Calculated properties

r2SCAN run on Ca₄CmO(BO₃)₃ (space group Cm) finished: energy above hull = 0.0 meV/atom, cohesive energy = 6.47 eV/atom, density = 4.37 g/cm³, net moment = 0.00 μB per formula unit, formation energy with spin-orbit coupling = -3.181 eV/atom
r2SCAN run on W3Rh5 (space group Cmmm) finished: width of hyperbolic range = 0.00 eV, mean interband ε2 from 800 to 2500 nm = 69
GW (G0W0 from r2SCAN) run on Bi₂Mg₂Ca (space group P3̄m1) finished: calculated band gap = 1.5 eV
HSE06 run on Y2Se2S (space group Immm) finished: calculated least direct gap = 2.33 eV, calculated band gap with spin-orbit coupling = 1.78 eV
r2SCAN with spin–orbit coupling run on CaNa₄P₆O₁₈ (space group C2/c) finished: valence spin splitting = 0.00 meV, valence spin splitting coefficient α = 0.00 eV Å, conduction spin splitting = 0.00 meV, conduction spin splitting coefficient α = 0.00 eV Å
r2SCAN+rVV10 run on ThAg₂Na₂Te₄ (space group C2/m) finished: field gradient Vzz (Th) = 13.5 ×10²¹ V/m², field gradient's asymmetry (Th) = 0.59, quadrupole coupling size (Th) = 1019 MHz, highest NQR line (Th) = 288 MHz
r2SCAN run on Al₇IrY₂Ge₄ (space group P4̄2₁m) finished: volume = 19 Å³ per atom
r2SCAN run on Hf6CoSi2 (space group P-62m) finished: formation energy = -0.5 eV per atom
r2SCAN run on Y₂SrK₇B₁₅O₃₀ (space group R32) finished: mean Bader basin volume (K) = 20.8 Å³, mean Bader basin volume (Sr) = 18.7 Å³, mean Bader basin volume (Y) = 12.8 Å³, mean Bader basin volume (B) = 1.6 Å³, mean Bader basin volume (O) = 17.4 Å³
r2SCAN run on strontium tellurate (space group I4₁/a) finished: nearest neighbours (Te–O) = 1.83 Å, nearest neighbours (Sr–O) = 2.58 Å
r2SCAN run on Cr5Fe3 (space group Cmmm) finished: nearest neighbours (Fe–Fe) = 2.45 Å, nearest neighbours (Cr–Fe) = 2.50 Å, nearest neighbours (Cr–Cr) = 2.56 Å
r2SCAN run on Zn₈Au₂Ag (space group Immm) finished: interband ε2 (3 eV) = 14, interband ε2 (5 eV) = 2.4